DFT results

With r²SCAN+rVV10, we obtain for one He atom on free-standing graphene with a divacancy whose 4 rim atoms are replaced by O a ΔZPE at the permeation transition state relative to the gas phase of 0.098 eV.
With r²SCAN+rVV10, we obtain for HF/graphene (one molecule, free-standing sheet, one C6 ring missing, 6 rim C replaced by N) a ΔZPE at the permeation transition state relative to the gas phase of 0.077 eV.
Calculations on one H2 molecule on free-standing monolayer h-BN with a four-atom hole (one N and its three neighbours) whose 6 rim atoms each carry one H with r²SCAN+rVV10 yield a ΔZPE at the permeation transition state relative to the gas phase of 0.112 eV.
With r²SCAN+rVV10, we obtain for one Ne atom on free-standing monolayer 1H-WS2 with two S vacancies, one in each face and as close as they can be (remark: bonds of the sheet break open; new bonds form within the sheet) a ΔZPE at the permeation transition state relative to the gas phase of 0.030 eV.
With r²SCAN+rVV10, we obtain for an isolated CH₄ molecule on defect-free, free-standing hexagonal bilayer SiO₂ a ΔZPE at the permeation transition state relative to the gas phase of 0.163 eV.